DFT results

r2SCAN gives Ca₃BCNCl₂ (space group Pnma) a static k value of 9.8.

r2SCAN gives AlB2-type TiB₂ (space group P6/mmm) a vibrational Helmholtz energy A_vib at 50 K of 103 meV per atom, a vibrational Helmholtz energy A_vib at 100 K of 103 meV per atom, a vibrational Helmholtz energy A_vib at 200 K of 101 meV per atom, a vibrational Helmholtz energy A_vib at 298 K of 94 meV per atom, a vibrational Helmholtz energy A_vib at 600 K of 44 meV per atom and a vibrational Helmholtz energy A_vib at 1000 K of -73 meV per atom.

r2SCAN gives Ta₂Co (space group I4/mcm) (at 300 K) a third-order force as a percentage of the second-order force for classical thermal displacements of 11, a percentage contribution of four-phonon processes to the scattering of heat-carrying phonons of 5 and a percent of lattice heat conduction due to interband phonon tunneling of 0.00.

r2SCAN+rVV10 gives Rb₆HgS₄ (space group P6₃mc) a square root of the per-axis mean-square displacement (MSD) of Rb at 298 K of 0.162 Å, a square root of the per-axis mean-square displacement (MSD) of Hg at 298 K of 0.138 Å and a square root of the per-axis mean-square displacement (MSD) of S at 298 K of 0.142 Å.